1. tetragonal CaRhBi<sub>2</sub> (P4/nmm, #129): rev-vdW-DF2 density of electronic states g(E) within roughly 0.4 eV on either side of the Fermi level 0.608 states/eV per atom